{"formula": "gas-phase oxygen transfer TaHCp2 + N2O → TaH(O)Cp2 + N2", "xc": "transition-state theory with Eckart tunneling on PW6B95-D3(BJ)//ωB97X-D3(BJ)", "remark": "the same calculation in ωB97M-V missed its lab check on rates; needs a change of spin, so may be far slower; another path, which needs no crossing of spins, may set the rate; overstated, as the saddle lies below the reactants; strong spin-orbit coupling is left out; a far lower saddle may exist", "log10 of the rate constant in cm³ molecule⁻¹ s⁻¹ (100 °C, singlet path, high-pressure limit)": -12.9, "log10 of the rate constant in cm³ molecule⁻¹ s⁻¹ (200 °C, singlet path, high-pressure limit)": -13.3, "log10 of the rate constant in cm³ molecule⁻¹ s⁻¹ (300 °C, singlet path, high-pressure limit)": -13.5, "log10 of the rate constant in cm³ molecule⁻¹ s⁻¹ (400 °C, singlet path, high-pressure limit)": -13.6}
{"formula": "amorphous oxide with a metal composition of In:Ga:Zn = 5:1:6", "case": "In atom (bonded to 5 O; 2.24 Å from the defect) at an O vacancy (charge +2; the missing O was bonded to 1 In and 2 Zn; nearest metals In at 2.2 Å, Zn at 2.7 Å, Zn at 2.8 Å, Zn at 2.8 Å and Zn at 3.0 Å)", "xc": "HSE06 on r2SCAN geometries", "remark": "such values missed their lab check, which had only other elements; a learned potential made the glass; includes a lasting rearrangement of the glass; the sign means little, as η is near 1", "quadrupole coupling C_Q of ¹¹⁵In [MHz]": 320}
{"formula": "amorphous oxide with a metal composition of In:Ga:Zn = 3:1:1", "case": "14 Ga atoms, quenched structure 8, no defects", "xc": "r2SCAN meta-GGA", "remark": "not checked against measurements; a learned potential made the glass", "standard deviation over atoms of the initial-state Ga 1s shift [eV]": 0.21, "lowest initial-state Ga 1s binding-energy shift (relative to their mean) [eV]": -0.38, "highest initial-state Ga 1s binding-energy shift (relative to their mean) [eV]": 0.40}
{"formula": "cubic gallium(III) nitride (GaN)", "sg": "F-43m, no. 216", "case": "shear plane (111), shear direction [11-2], remaining stresses zero", "xc": "r2SCAN meta-GGA", "distance between the Ga-N neighbours that the load stretches most (at 0% shear strain) [Å]": 1.950, "distance between the Ga-N neighbours that the load stretches most (at 1.4% shear strain) [Å]": 1.951, "distance between the Ga-N neighbours that the load stretches most (at 3.5% shear strain) [Å]": 1.951, "distance between the Ga-N neighbours that the load stretches most (at 7% shear strain) [Å]": 1.953, "distance between the Ga-N neighbours that the load stretches most (at 10.5% shear strain) [Å]": 1.956, "distance between the Ga-N neighbours that the load stretches most (at 14% shear strain) [Å]": 1.960}
{"formula": "one P atom on suspended monolayer hexagonal BN with a tetravacancy of one N and its three bonded neighbours", "xc": "r2SCAN+rVV10", "remark": "not checked against measurements; roughly relaxed, and needn't be a minimum or a saddle", "energy relative to the free atom (held at the neck of the widest channel) [eV]": -4.85}
{"formula": "H2O* + I* → HI* + OH* on Si-terminated Mo5Si3(110)", "xc": "RPBE//rev-vdW-DF2", "remark": "not checked against measurements", "reaction energy (each species adsorbed separately) [eV]": 1.01}
{"formula": "charge-compensated Eu-doped tetragonal ZrO2 (P42/nmc) with Eu on 12.5% of cation sites and vacancies on 3.12% of O sites", "case": "fully relaxed Zr28Eu4O62 supercell, one special quasi-random structure", "xc": "DFT (PBEsol)", "remark": "the same calculation in r2SCAN+rVV10 missed its lab check; a more distorted form of the stress-free polar phase is lower", "energy relative to the polar Pca21 phase [meV per formula unit]": -50.3}
{"formula": "added Ni atom in a-Ta2O5", "case": "+2 charge state, average over supercells", "xc": "HSE06 on r2SCAN geometries", "remark": "not checked against measurements; a learned potential made the glass", "barrier to migrate 10 Å from its lowest site [eV]": 1.54}